Computed values

## GaAlBNAs2 [Cm, monoclinic]
r2SCAN meta-GGA results
remark: doubtful: the cell and its end members may not have kept one structure
ΔE_mix vs. P3m1 GaB2NAs2 and P3m1 GaAl2NAs2: 91.51 meV per atom